Simulation summary

NbB2 (space group P6/mmm), chlorine trapped by the boron vacancy, B vacancy creation plus Cl insertion beside 1 B, chemical potentials set by Cl2 gas and pure boron by r2SCAN+rVV10 on rescaled r2SCAN geometries (remark: not checked against measurements; the real crystal is probably full of vacancies, unlike this ideal one) -> solution energy E_sol excluding zero-point energy 7.97 eV, dissolution energy with r2SCAN zero-point correction 8.01 eV
NiSi2 (space group Fm-3m), Re on the Si site, Δμi ≤ 0 and vacancy E_f ≥ 0 as the only bounds on the rich limits, no limits from other compounds by RPBE on r2SCAN geometries (remark: not checked against measurements) -> dissolution energy of Re from bulk Re (Ni-rich) 0.97 eV, dissolution energy of Re from bulk Re (Si-rich) 1.44 eV
amorphous GeS2 network, one triplet O2 molecule, lowest-energy site in one cell, centered 3.28 Å from the nearest atom of the pristine glass, shortest contact O–Ge 3.02 Å by r2SCAN+rVV10 (remark: not checked against measurements; a learned potential made the glass; the search can miss sites where the gas takes an electron or reacts) -> solution energy (relative to the free gas, negative if bound) -0.26 eV, zero-point energy correction to the solution energy 0.02 eV
Zr atom inserted into amorphous InGaZnO4, defect charge +4, EF at mid-gap, mean over cells (lowest-energy site in each) by PBEsol on r2SCAN geometries (remark: not checked against measurements; a learned potential made the glass) -> insertion energy relative to bulk Zr -8.56 eV, E_sol vs. isolated Zr atom -15.35 eV
AlRh (space group Pm-3m), K on the Rh site, Δμi ≤ 0 and vacancy E_f ≥ 0 as the only bounds on the rich limits, no limits from other compounds by PBEsol on r2SCAN geometries (remark: not checked against measurements; may not be converged with the cell's size) -> dissolution energy of K from bulk K (Rh-rich) 6.81 eV, dissolution energy of K from bulk K (Al-rich) 4.88 eV
Ni2Si (space group Pnma), Sc on the Si site by PBEsol on r2SCAN geometries (remark: not checked against measurements) -> defect formation energy of dissolved Sc, chemical potentials fixed by bulk Sc and bulk Si 0.80 eV
amorphous Hf2Si2O5N2 network, one Ar atom, lowest-energy site in one cell, centered 2.4 Å from the nearest atom of the pristine glass, shortest contact Ar–O 2.75 Å by r2SCAN+rVV10 (remark: not checked against measurements; a learned potential made the glass; the energy may include a settling of the glass) -> solution energy (relative to the free gas, negative if bound) 0.33 eV, zero-point energy correction to the solution energy 0.02 eV
NbC (space group Fm-3m), oxygen trapped by the niobium vacancy, O coordinated to 5 Nb, host C displaced off-site, vacancy formation energy included, O from H2O releasing H2, removed Nb referenced to elemental Nb by RPBE on rescaled r2SCAN geometries (remark: not checked against measurements; the defect's cell may have distorted, which slightly raises its energy) -> solution energy E_sol excluding zero-point energy 4.76 eV, dissolution energy with r2SCAN zero-point correction 4.53 eV
amorphous InGaZnO4 network, one Ne atom, lowest-energy site in one cell, centered 2.15 Å from the nearest atom of the pristine glass, shortest contact Ne–O 2.40 Å by r2SCAN+rVV10 (remark: not checked against measurements; a learned potential made the glass) -> solution energy (relative to the free gas, negative if bound) 0.56 eV, zero-point energy correction to the solution energy 0.04 eV
W2C (space group P-31m), Pd on the W site by r2SCAN meta-GGA (remark: not checked against measurements) -> defect formation energy of dissolved Pd, chemical potentials fixed by bulk Pd and bulk W 1.08 eV
TaN (space group P-6m2), I interstitial defect, kick-out geometry (lowest energy), I in the N site with the ejected N nearby, neighbours of I: 4 N, 6 Ta, host N moved off lattice positions, I source HI, by-product H2 by RPBE on rescaled r2SCAN geometries (remark: not checked against measurements; the small cell strains the interstitial, raising its energy) -> solution energy E_sol excluding zero-point energy 15.44 eV, dissolution energy with r2SCAN zero-point correction 15.49 eV
interstitial Pt in a-SiN:H with 20 at.% H, defect charge +1, EF at mid-gap, mean over cells (lowest-energy site in each) by HSE06 on r2SCAN geometries (remark: not checked against measurements; the glass is a bond-switching model; the glass settled further in some cells; an electronic state is unsure) -> E_sol vs. isolated Pt atom -2.87 eV
Ni atom inserted into amorphous La2Hf2O7, defect charge +2, EF at mid-gap, mean over cells (lowest-energy site in each) by HSE06 on r2SCAN geometries (remark: not checked against measurements; a learned potential made the glass) -> E_sol vs. isolated Ni atom -3.16 eV
Ti2AlC (space group P63/mmc), interstitial Zn by RPBE on r2SCAN geometries (remark: not checked against measurements) -> heat of solution of Zn from bulk zinc 0.60 eV
AlV2C (space group P6_3/mmc), boron trapped by the carbon vacancy, B with 6 V neighbors, incl. vacancy formation, μ_B from α-B, μ_C from elemental C by RPBE on rescaled r2SCAN geometries (remark: not checked against measurements) -> solution energy E_sol excluding zero-point energy 0.72 eV
Pd2Si (space group P-62m), Zr on Si's site, the lowest of the inequivalent sites, rich limits set by the pure elements or spontaneous vacancies, ignoring other compounds by PBEsol on r2SCAN geometries (remark: not checked against measurements) -> dissolution energy of Zr from bulk Zr (Pd-rich) -1.46 eV, dissolution energy of Zr from bulk Zr (Si-rich) 0.84 eV
Ni3Si (space group Pm-3m), Al on the Ni site, Δμi ≤ 0 and vacancy E_f ≥ 0 as the only bounds on the rich limits, no limits from other compounds by r2SCAN meta-GGA (remark: not checked against measurements) -> dissolution energy of Al from bulk Al (Ni-rich) -0.49 eV, dissolution energy of Al from bulk Al (Si-rich) -1.07 eV
Al2Au (space group Fm-3m), Zr on the Al site by r2SCAN meta-GGA (remark: not checked against measurements) -> defect formation energy of dissolved Zr, chemical potentials fixed by bulk Zr and bulk Al 0.61 eV
amorphous GeSe2 network, one H2 molecule, lowest-energy site in one cell, centered 3.24 Å from the nearest atom of the pristine glass, shortest contact H–Se 3.01 Å by rev-vdW-DF2 on r2SCAN+rVV10 geometries (remark: not checked against measurements; a learned potential made the glass) -> solution energy (relative to the free gas, negative if bound) -0.13 eV
CoSi2 (space group Fm-3m), Ga on the Si site, Δμi ≤ 0 and vacancy E_f ≥ 0 as the only bounds on the rich limits, no limits from other compounds by RPBE on r2SCAN geometries (remark: not checked against measurements) -> dissolution energy of Ga from bulk Ga (Co-rich) 0.09 eV, dissolution energy of Ga from bulk Ga (Si-rich) 0.71 eV
CoSi (space group P213), B trapped at a vacancy of Co, B next to 3 Co and 4 Si, including the vacancy's formation, B taken from α-rhombohedral B, removed Co referred to the pure element by RPBE on rescaled r2SCAN geometries (remark: not checked against measurements) -> solution energy E_sol excluding zero-point energy 3.61 eV
Al3Nb (space group I4/mmm), Fe on the Nb site, Δμi ≤ 0 and vacancy E_f ≥ 0 as the only bounds on the rich limits, no limits from other compounds by RPBE on r2SCAN geometries (remark: not checked against measurements) -> dissolution energy of Fe from bulk Fe (Nb-rich) 1.35 eV, dissolution energy of Fe from bulk Fe (Al-rich) -0.32 eV
RuO2 (space group P4_2/mnm), argon trapped by the ruthenium vacancy, Ar with 6 O in its coordination shell, energy to create the vacancy included, uptake from Ar gas, Ru removed to a pure Ru reservoir by RPBE on rescaled r2SCAN geometries (remark: not checked against measurements; run without spin, though r2SCAN would give the crystal moments) -> solution energy E_sol excluding zero-point energy 6.44 eV, dissolution energy with r2SCAN zero-point correction 6.49 eV
Ta (space group P4_2/mnm), Be interstitial defect by r2SCAN meta-GGA (remark: not checked against measurements) -> heat of solution of Be from bulk beryllium 1.42 eV
Ti5Si3 (space group P6_3/mcm), Ir on the Si site, Δμi ≤ 0 and vacancy E_f ≥ 0 as the only bounds on the rich limits, no limits from other compounds by PBEsol on r2SCAN geometries (remark: not checked against measurements) -> dissolution energy of Ir from bulk Ir (Ti-rich) -1.22 eV, dissolution energy of Ir from bulk Ir (Si-rich) 1.02 eV
TiB2 (space group P6/mmm), Ir on the B site by r2SCAN meta-GGA (remark: not checked against measurements; may not be converged with the cell's size) -> defect formation energy of dissolved Ir, chemical potentials fixed by bulk Ir and bulk B 6.27 eV
an extra Hf atom in amorphous Si3N4, charge +2, Fermi level at mid-gap, mean over cells' lowest sites by DD-PBE0 on r2SCAN geometries (remark: not checked against measurements; a learned potential made the glass; the guest binds to a flaw of the glass in some cells) -> E_sol vs. isolated Hf atom -5.96 eV
MoC (space group P-6m2), interstitial Cd by PBEsol on r2SCAN geometries (remark: not checked against measurements; it pushes an atom of C off its site) -> heat of solution of Cd from bulk cadmium 11.90 eV
an extra Ni atom in amorphous Ta2O5, charge +3, Fermi level at mid-gap, mean over cells' lowest sites by PBEsol on r2SCAN geometries (remark: not checked against measurements; a learned potential made the glass) -> insertion energy relative to bulk Ni 1.26 eV, E_sol vs. isolated Ni atom -4.20 eV
TiSi2 (space group Cmcm), P interstitial defect, energetically most favorable site, P supplied by PH3 precursor, H2 given off by PBEsol on rescaled r2SCAN geometries (remark: not checked against measurements; the lowest interstitial has a host atom off its site, which may take a high barrier to reach; in the undisturbed crystal it would dissolve less, bind to vacancies more strongly and perhaps move faster) -> solution energy E_sol excluding zero-point energy 4.28 eV, dissolution energy with r2SCAN zero-point correction 4.09 eV
VSi2 (space group P6222), S trapped at a vacancy of V, S next to 6 Si and 1 V, including the vacancy's formation, S taken from H2S with release of H2, removed V referred to the pure element by r2SCAN+rVV10 on rescaled r2SCAN geometries (remark: not checked against measurements) -> solution energy E_sol excluding zero-point energy 5.12 eV, dissolution energy with r2SCAN zero-point correction 5.04 eV
AlTi2N (space group P6_3/mmc), Ge interstitial defect by r2SCAN meta-GGA (remark: not checked against measurements) -> heat of solution of Ge from bulk germanium 1.74 eV